Simulation summary

AlRu2O4 (Fd-3m); r²SCAN; net magnetic moment μ: 0.14 μB/atom
RuFe2Pd (P4/mmm); GGA-PBE (remark: not the ground state); mean atomic volume: 13.7 Å^3/atom
VTaO5 (P2/m), at 20 gigapascals; GGA-PBEsol; length of lattice vector a: 3.615 Å; unit-cell parameter b: 3.517 Å; length of lattice vector c: 12.20 Å; mass density: 6.771 g/cm³; average nearest-neighbor distance: 1.808 Å; min. V–1NN distance: 1.729 Å
Ge3SnTi2O9 (P4/mmm); GGA-PBE; E_f: -1.63 eV per atom
Ru4YLaAs4 (C2/m); MACE-MPA-0 (machine-learned potential); E_f: -0.74 eV per atom
Pt5SbSi (P4/mmm); GGA-PBEsol (remark: doubtful: it includes the strain energy of another functional's geometry); E_f: -0.36 eV per atom
AlGaNAs (P3m1); GGA-PBEsol; E_f: -0.26 eV per atom
ordered Al1.5Ga0.5O3 (R32), R32 chemical order, 39% hetero-pairs; GGA-PBEsol (remark: doubtful: it includes the strain energy of another functional's geometry); energy relative to the R3 ordering: 7.906 meV per atom
As4S4TeSe (Imm2); LDA; computed E_gap: 1.40 eV
CrNaSe2 (R-3m); GGA-PBEsol (remark: without LO-TO splitting); highest-frequency Γ mode without LO–TO splitting: 263 cm⁻¹
ZrTaCu2 (P4mm), at 4 GPa; GGA-PBEsol; length of lattice vector a: 4.412 Å; length of lattice vector c: 9.403 Å; mass density: 10.87 g/cm³; average nearest-neighbor distance: 2.668 Å; min. Zr–1NN distance: 2.689 Å; maximum first-shell bond length around zirconium: 3.252 Å
hexagonal K3Sb, at 1 gigapascals; r²SCAN (remark: doubtful); harmonic mean of the directional hole effective masses: 1.449 m0